r2SCAN ΔSCF on r2SCAN+rVV10 geometries run on bare (101) surface of anatase TiO2, surface Ti atom (bonded to 5 O, and to S of the adsorbate; 0.8 Å below the adsorbate-free surface's top heavy atom) beside intact adsorbed BuSH, adsorbate coverage of 0.86 per nm² (remark: its lab check passed, but had no case like this; less sure for a transition metal in a compound) finished: core-level Ti 2p3/2 binding-energy shift (relative to the substrate's own line) = -0.15 eV, initial-state part of the Ti 2p3/2 shift (relative to the substrate's own line) = -0.24 eV, final-state (screening) part of the Ti 2p3/2 shift (relative to the substrate's own line) = 0.09 eV
PBEsol ΔSCF on r2SCAN+rVV10 geometries run on bare TiN(100), surface Ti atom (bonded to 5 N, and to N of the adsorbate; 0.1 Å below the adsorbate-free surface's top heavy atom) beside intact adsorbed MeNH2, coverage 0.86 per nm² (remark: its lab check passed, but had no case like this) finished: core-level Ti 2p3/2 binding-energy shift (relative to the substrate's own line) = 0.11 eV
RPBE ΔSCF on r2SCAN+rVV10 geometries run on clean (001) face of TiSi2 in the C54 structure, surface Ti atom (bonded to 6 Si, and to C of the adsorbate; 0.1 Å below the adsorbate-free surface's top heavy atom; one of 2 alike) beside reacted CF (split into C (on Si and Ti) and F (on Ti)), adsorbate coverage of 0.64 per nm² (remark: its lab check passed, but had no case like this; the thin slab distorts; the surface is metastable, as it has a lower form; other products may be lower) finished: core-level Ti 2p3/2 binding-energy shift (relative to the substrate's own line) = 0.45 eV